First-principles data

Formula; System; Functional; Remark; Result
O at the Σ3 [1-10] symmetric tilt grain boundary with (111) boundary plane in bcc Mo; interstitial solute, areal density 5.82 nm⁻²; r2SCAN + Landauer transport; this method missed its lab check on pure metals' clean boundaries; "change in specific resistance relative to the clean grain boundary 0.165 fΩ m²; specific resistance 0.949 fΩ m²; mean electron reflectivity 53.5 %; area-normalised Landauer conductance, G/A 0.5633 ×10¹⁵ S/m²"
Al-containing symmetric tilt CSL boundary Σ13 (320)[001] in fcc-Cu; substitutional at Cu site, 1.45 solute atoms/nm²; PBEsol + Landauer transport; "the same calculation in r2SCAN missed its lab check on pure metals' clean boundaries; may not be converged"; "change in specific resistance relative to the clean grain boundary -0.001 fΩ m²; specific resistance 0.114 fΩ m²; mean electron reflectivity 11.8 %; area-normalised Landauer conductance, G/A 1.029 ×10¹⁵ S/m²"
Σ11 (113) symmetric tilt grain boundary about the [1-10] axis in fluorite CoSi2, with P substituting for Co; boundary loaded with 2.13 solute atoms per nm²; LAK + Landauer transport; "the same calculation in r2SCAN missed its lab check on pure metals' clean boundaries; may not be converged"; "change in specific resistance relative to the clean grain boundary 0.080 fΩ m²; specific resistance 2.15 fΩ m²; mean electron reflectivity 63.1 %; area-normalised Landauer conductance, G/A 0.2939 ×10¹⁵ S/m²"
C atom in an interstitial site of the asymmetric 86° (8 -9 1 5)/(4 -3 -1 -15) GB in hcp Ru; site no. 3 of 84 in order of increasing energy from a machine-learning potential, 0.97 solutes per nm²; r2SCAN + Landauer transport; this method missed its lab check on pure metals' clean boundaries; "change in specific resistance relative to the clean grain boundary -0.007 fΩ m²; specific resistance 0.807 fΩ m²; mean reflection coefficient for electrons arriving from the (8 -9 1 5) grain 54.0 %; mean reflection coefficient for electrons arriving from the (4 -3 -1 -15) grain 59.9 %; area-normalised Landauer conductance, G/A 0.7061 ×10¹⁵ S/m²"
substitutional P on the Al site at the Σ7(321)[-111] symmetric tilt grain boundary in CsCl-type NiAl; boundary loaded with 1.09 solute atoms per nm²; r2SCAN + Landauer transport; "this method missed its lab check on pure metals' clean boundaries; may not be converged"; "change in specific resistance relative to the clean grain boundary 0.081 fΩ m²; specific resistance 0.820 fΩ m²; mean electron reflectivity 46.1 %; area-normalised Landauer conductance, G/A 0.5623 ×10¹⁵ S/m²"
Cl at the Σ7 (321)[-111] symmetric tilt grain boundary in fcc Ir; substituting for Ir, 1.21 solute atoms per nm²; LAK + Landauer transport; "the same calculation in r2SCAN missed its lab check on pure metals' clean boundaries; may not be converged"; "change in specific resistance relative to the clean grain boundary -0.005 fΩ m²; specific resistance 0.811 fΩ m²; mean electron reflectivity 61.5 %; area-normalised Landauer conductance, G/A 0.7585 ×10¹⁵ S/m²"
Zn at the Σ11 (113)[1-10] STGB in fcc Rh; substitutional at Rh site, 2.78 solute atoms/nm²; PBEsol + Landauer transport; "the same calculation in r2SCAN missed its lab check on pure metals' clean boundaries; may not be converged"; "change in specific resistance relative to the clean grain boundary 0.125 fΩ m²; specific resistance 0.326 fΩ m²; mean electron reflectivity 43.3 %; area-normalised Landauer conductance, G/A 1.329 ×10¹⁵ S/m²"
substitutional Mg (Ni site) at the (110) twin boundary of NiSi in the MnP structure; boundary loaded with 1.47 solute atoms per nm²; PBEsol + Landauer transport; "the same calculation in r2SCAN missed its lab check on pure metals' clean boundaries; may not be converged"; "change in specific resistance relative to the clean grain boundary 0.010 fΩ m²; specific resistance 1.16 fΩ m²; mean electron reflectivity 41.8 %; area-normalised Landauer conductance, G/A 0.3595 ×10¹⁵ S/m²"
CsCl-type RuAl Σ75 (3 -4 0)/(2 -11 10) asymmetric grain boundary (θ = 52.2°) with O solute atoms; putative ground state, 1.5 solutes/nm²; LAK + Landauer transport; the same calculation in r2SCAN missed its lab check on pure metals' clean boundaries; "change in specific resistance relative to the clean grain boundary 0.182 fΩ m²; specific resistance 1.59 fΩ m²; mean reflection coefficient for electrons arriving from the (3 -4 0) grain 68.3 %; mean reflection coefficient for electrons arriving from the (2 -11 10) grain 68.5 %; area-normalised Landauer conductance, G/A 0.4288 ×10¹⁵ S/m²"
Al substituting for Sc at the Σ11 (113)[1-10] symmetric tilt grain boundary in L12 Al3Sc; boundary loaded with 1.81 solute atoms per nm²; PBEsol + Landauer transport; "the same calculation in r2SCAN missed its lab check on pure metals' clean boundaries; may not be converged"; "change in specific resistance relative to the clean grain boundary -0.27 fΩ m²; specific resistance 1.44 fΩ m²; mean electron reflectivity 45.4 %; area-normalised Landauer conductance, G/A 0.3145 ×10¹⁵ S/m²"